Calculations on Cu₄Ca₂GeAs₃ [P4̄m2] with DFT (LDA) yield a DOS near EF (about ±0.4 eV) of 0.284 states/eV per atom.

With DFT-PBEsol, we obtain for Mg12PdIn3 [P4/mmm] a formation energy of -0.2 eV per atom.

Calculations on a neutral Sn-site vacancy (V_Sn) (site 3 of 3) in Sr₂Pd₃InSn₄ intermetallic [P4̄m2] (vs. pure elements, 30 atoms/cell) with DFT-PBEsol yield an energy of formation of 1.2 eV.

With MS-B86bl, we obtain for GeSi6C6Sn [Cm] a DOS near EF (about ±0.4 eV) of 0.075 states/eV per atom.

Calculations on HfTiSn intermetallic [P6₃/mmc] with DFT (r2SCAN) yield a DOS near EF (about ±0.4 eV) of 0.716 states/eV per atom and a ΔH_mix relative to Ti₂Sn (P63/mmc) and Hf₂Sn (P63/mmc) of 73.96 meV/atom.

With DFT-PBEsol, we obtain for P-site In (In_P) in wurtzite-derived Mg₂PN₃ (on 1 of 8 sublattice sites) a total spin magnetic moment of the cell of 1.955 Bohr magnetons and a maximum atom-resolved spin moment of 0.337 Bohr magnetons.

Calculations on neutral antisite Sn on the Cd sublattice (Sn_Cd) in K₂CdSn intermetallic [Cmcm] (vs. pure elements, 32 atoms/cell) with PET-OMat-S (machine-learned potential) yield an energy of formation of 0.5 eV.

Calculations on AlGaSeS [P3m1] with DFT (LDA) (remark: without LO-TO splitting) yield an ω_max(Γ) of 440 cm^-1.